DFT results

Formula; Space group; Case; Functional; Remark; Result
Pd-In compound PdIn; Pm-3m; H interstitial defect; r²SCAN; -; "binding energy (BE) of one additional H atom -0.84 eV; ΔV_rel(H_i) 4.7 Å³"
GdSnI8O23Cl; P1; -; HSE06; -; calculated band-gap energy 3.80 eV
Tm2Rh3Ge5 (thulium rhodium germanide); C2/c; -; r²SCAN; 4f moments left out; net spin moment 0.00 μB per atom
LaAcO2(O2); C2/m; -; r2SCAN+rVV10; -; formation energy -3.17 eV per atom
ThSi2; P6/mmm; (10-11) surface; r2SCAN+rVV10; -; E_vac − E_F 3.86 eV
LiTi16Ta5C14O9; P1; -; r²SCAN; -; "D_calc 7.12 g/cm³; energy above the lowest-energy combination of other phases 5 meV/atom; cohesive energy per atom 7.23 eV per atom; N(E_F) 0.30 per eV per atom"
LaNbNi2Si2 (lanthanum niobium nickel silicide); P-6m2; -; r²SCAN; -; volume per atom 16.9 Å³/atom
HfNbC2 (hafnium niobium carbide); R-3m; neutral missing C atom, C-rich; r²SCAN; -; E_form 0.84 eV
Zr3Ta3C (zirconium tantalum carbide); Fd-3m; -; PBEsol; with most of the surface rearranged; "Wulff-shape surface energy Σγ_hkl A_hkl/ΣA_hkl 2.17 J/m^2; Wulff area ratio A_{hkl}/A_total for the dominant form 34 %; Wulff shape flatness 1; elongation ratio of the Wulff shape 1; Wadell sphericity of the Wulff polyhedron 0.97; ΔE_f (5 nm particle) 0.097 eV per atom"
RbMgSb; P63/mmc; -; r²SCAN; -; "shear elastic modulus 16 GPa; Young's modulus 38 GPa"
PtIn16Sn15O56 (platinum indium tin oxide); R-3m; -; r²SCAN; -; "D_calc 7.33 g/cm³; energy above the lowest-energy combination of other phases 93 meV/atom; cohesive energy per atom 4.60 eV per atom"
Gd-Mn-Bi compound GdMnBi2; P4/nmm; -; r²SCAN; -; "shear elastic modulus 35 GPa; Young's modulus 87 GPa"
Hf3Te2 (hafnium telluride); I4/mmm; -; optB86b-vdW; -; formation energy -0.61 eV per atom
RbAgZrSeS2; Cmcm; -; r2SCAN+rVV10; -; "D_calc 4.78 g/cm³; energy above the lowest-energy combination of other phases 46 meV/atom; cohesive energy per atom 4.45 eV per atom"
Ga17O21N3; Cm; -; HSE06; -; calculated band-gap energy 3.36 eV
YZr2N5; P4/mmm; -; r²SCAN; -; volume per atom 13.8 Å³/atom